Computed values

Task: estimate the ωB97X-D3(BJ) result for the gas-phase protolysis Zr(N(CH3)2)4 + CH3OH → Zr(N(CH3)2)3(CH3O) + HN(CH3)2.
Answer: Zr-O distance (new bond in the first product) 1.95 Å, Zr-O Mayer bond order (new bond in the first product) 0.83, Hirshfeld charge on the Zr in the first product 0.70 e, H-N distance (new bond in the second product) 1.01 Å and H-N Mayer bond order (new bond in the second product) 0.98

Task: estimate the B3LYP-D4/C-PCM result for Zr(OH)F2-OZr(OH)3 + F⁻ in water, first intermediate of Zr-O bond cleavage (cluster model of ZrO2) (3 further explicit waters, etchant at 1 mol/L, a path on which the metal first binds the new group; at this point: with the bond whole and a new group other than water on the metal).
Answer: Zr-O distance (bond to the leaving group) 2.005 Å